DFT results

Formula & Symmetry & Case & Functional & Remark & Base-10 logarithm of the solid solubility of iodine at 100 °C in atoms per matrix atom & Base-10 logarithm of the solid solubility of iodine at 400 °C in atoms per matrix atom & Base-10 logarithm of the solid solubility of iodine at 800 °C in atoms per matrix atom \\
\hline
titanium monocarbide & Fm$\bar{3}$m & iodine interstitial defect (I$_{i}$), I_C plus the kicked-out C atom, p_HI = p_H$_{2}$ = 1 bar, competing compounds not considered & r2SCAN+rVV10 on rescaled r2SCAN geometries & not checked against measurements; the small cell strains the interstitial, raising its energy & -136.5 & -77.9 & -50.6 \\
tantalum monocarbide & Fm$\bar{3}$m & iodine interstitial defect (I$_{i}$), kick-out configuration with I on the C site, in equilibrium with 1 bar I2, provided no compound precipitates & r2SCAN+rVV10 on rescaled r2SCAN geometries & not checked against measurements; the small cell strains the interstitial, raising its energy & -195.0 & -110.1 & -70.8 \\